Task: estimate the BEEF-vdW on rev-vdW-DF2 geometries result for an ordered monolayer of the carboxylic acid C7H5F9O2 (R-COOH → RCOO* + ½ H2, R = 1H,1H,2H,2H-perfluorohexyl) on clean copper (111) surface (2.6 molecules/nm², 1 per cell) (remark: not checked against measurements).
Answer: per-molecule reaction energy ΔE_r (from the uncoated surface and gaseous reactant, ΔE_r < 0 favorable) -0.73 eV and WF of the uncoated surface 4.99 eV

Task: estimate the BEEF-vdW on rev-vdW-DF2 geometries result for an ordered monolayer of the carboxylic acid C19H38O2 (R-COOH → RCOO* + ½ H2, R = octadecyl) on bare Ta(110) (4.35 molecules per nm², 1 per cell) (remark: not checked against measurements; a carboxylate has bent over, and binds through its carbon too).
Answer: per-molecule reaction energy ΔE_r (from the uncoated surface and gaseous reactant, ΔE_r < 0 favorable) -4.09 eV

Q: What does rev-vdW-DF2 give for an ordered monolayer of the phosphonic acid C4H11O3P (R-PO(OH)2 → RPO3* + H2, R = butyl) on clean cobalt (0001) surface (3.17 molecules/nm², 1 per cell) (remark: not checked against measurements)?
A: The per-molecule reaction energy ΔE_r (from the uncoated surface and gaseous reactant, ΔE_r < 0 favorable) is -1.60 eV, the monolayer formation energy per unit area from the uncoated surface and the gas (negative if favourable) is -5.1 eV/nm² and the WF of the uncoated surface is 5.23 eV.

Q: What does optB88-vdW on rev-vdW-DF2 geometries give for an ordered monolayer of the phosphonic acid C12H11O3P (R-PO(OH)2 → RPO3H* + ½ H2, R = biphenyl-4-yl) on clean ruthenium (0001) surface (4.54 molecules/nm², 2 per cell) (remark: not checked against measurements)?
A: The per-molecule reaction energy ΔE_r (from the uncoated surface and gaseous reactant, ΔE_r < 0 favorable) is -2.96 eV.